Simulation summary

Calculations on a parallel-plate capacitor of wurtzite-type Al₀.₆₇Sc₀.₃₃N(0001) with both Mo(110) plates grounded (8 cation planes thick, ordered alloy with zigzag chains of the rarer cation, bcc Mo strained to fit the film, abrupt single-domain model, with 1/3 N removed for each outermost cation at its top interface, polarized away from the top interface) with TASK on r²SCAN+rVV10 geometries (remark: not checked against measurements) yield a shift in the top-electrode electron injection barrier, referenced to the stoichiometric interface of -0.27 eV.
With PBEsol on r²SCAN+rVV10 geometries, we obtain for a short-circuited CoSi₂(001)/Hf₀.₅Zr₀.₅O₂(001)/CoSi₂(001) capacitor with a ferroelectric Pca2_1 film and Si-terminated electrodes (8 cation planes thick, ordered alloy, fluorite-type CoSi2 strained to fit the film, abrupt single-domain model, polarization counted from cubic fluorite, with 1/2 O added and 1/2 H added for each outermost cation at its top interface, polarized toward the top interface) (remark: not checked against measurements; the electrode is strained by up to 5.1%; an electrode reconstructed; electrons in the film probably pin an interface's barrier) a shift in the top-electrode electron injection barrier, referenced to the stoichiometric interface of -0.92 eV.
Calculations on a shorted metal/AlN/metal structure ((0001)-oriented wurtzite film, Ru(0001) electrodes) (8 cation planes thick, hcp Ru strained to fit the film, abrupt single-domain model, with 1/3 N added for each outermost cation at its top interface, polarized toward the top interface) with r²SCAN+rVV10 (remark: not checked against measurements; sensitive to the k-mesh in the reference capacitor) yield a shift in the top-electrode electron injection barrier, referenced to the stoichiometric interface of -0.22 eV.
Calculations on an orthorhombic (Pca2_1) HfO₂(001) ferroelectric capacitor with Ti-terminated TiN(111) electrodes at zero bias (8 cation planes thick, rock-salt TiN strained to fit the film, abrupt single-domain model, polarization counted from cubic fluorite, with 1/2 O added and 1/2 H added for each outermost cation at its top interface, polarized toward the top interface) with RPBE on r²SCAN+rVV10 geometries (remark: not checked against measurements) yield a shift in the top-electrode electron injection barrier, referenced to the stoichiometric interface of -0.10 eV.
With LDA on r²SCAN+rVV10 geometries, we obtain for a shorted capacitor of polar (Pca21) Hf0.5Zr0.5O2 (001) between Mo(110) electrodes (8 cation planes thick, ordered alloy, bcc Mo strained to fit the film, abrupt single-domain model, polarization counted from cubic fluorite, with 1/2 O added for each outermost cation at its top interface, polarized toward the top interface) (remark: not checked against measurements) a shift in the top-electrode electron injection barrier, referenced to the stoichiometric interface of 0.06 eV.
Calculations on an MFM capacitor at 0 V (ferroelectric: tetragonal P4mm PbTiO₃ (001), both electrodes: Pt (001)) (17-cation-plane film, PbO-ended, fcc Pt epitaxially strained to the film, abrupt interfaces, one polar domain, outermost cation layer at the top interface 100 % Ba, positive bound charge at the top interface) with r²SCAN+rVV10 (remark: not checked against measurements; carriers spilled into the film in r2SCAN+rVV10, so barriers and fields reflect a pinned band edge, not the interface) yield a shift in the top-electrode electron injection barrier, referenced to the stoichiometric interface of -0.98 eV.
Calculations on an orthorhombic (Pca2_1) Hf₀.₅Zr₀.₅O₂(001) ferroelectric capacitor with O-terminated IrO₂(100) electrodes at zero bias (8 cation planes thick, ordered alloy, rutile IrO2 strained to fit the film, abrupt single-domain model, polarization counted from cubic fluorite, with 1/2 O removed for each outermost cation at its top interface, polarized away from the top interface) with LDA on r²SCAN+rVV10 geometries (remark: not checked against measurements; the reference film became distorted at an interface) yield a shift in the top-electrode electron injection barrier, referenced to the stoichiometric interface of -1.07 eV.
With RPBE on r²SCAN+rVV10 geometries, we obtain for an orthorhombic (Pca2_1) Hf₀.₅Zr₀.₅O₂(001) ferroelectric capacitor with N-terminated TiN(111) electrodes at zero bias (8 cation planes (ordered alloy), rock-salt TiN under strain to fit the film, abrupt single-domain interfaces, polarization taken relative to cubic fluorite, top interface missing 1/2 O per outermost cation, polarized toward the top interface) (remark: not checked against measurements; an electrode reconstructed; an electrode reconstructed in the reference capacitor) a shift in the top-electrode electron injection barrier, referenced to the stoichiometric interface of -1.45 eV.